Formula, Symmetry, Case, Method, Remark, Substitution energy [eV]
magnesium tantalum oxide MgTa2O6, #136, "niobium-on-tantalum substitution (Nb_Ta), 1 in 8", PBEsol, doubtful, 0.61
Y2BNBr2, -, "C substituting for N in a sheet, 1 in 4", PW91, doubtful: it includes the strain energy of another functional's geometry, 1.59
ordered Cd0.5Hg0.5S, #160, "gallium-on-cadmium substitution (Ga_Cd), 1 in 7", PBEsol, -, 0.22
Si8C7Ge, #6, "boron-on-silicon substitution (B_Si) (site 1 of 8), 1 in 16", PBE, -, 0.65
ordered In0.5Ga0.5P0.5Sb0.5, #156, "cadmium-on-indium substitution (Cd_In), 1 in 9", r²SCAN+D3(BJ), doubtful: it includes the strain energy of another functional's geometry, 0.15
rock salt SrS, #225, "selenium-on-sulfur substitution (Se_S), 1 in 27", r²SCAN+D3(BJ), doubtful: it includes the strain energy of another functional's geometry, 0.39
In3AsSb2, #156, "lead-on-indium substitution (Pb_In) (next to 1 As and 3 Sb), 1 in 12", PBEsol, -, 0.94
potassium telluride K5Te3, #2, "bismuth-on-tellurium substitution (Bi_Te) (10-fold site), 1 in 12", MACE-MPA-0 (machine-learned potential), -, 2.40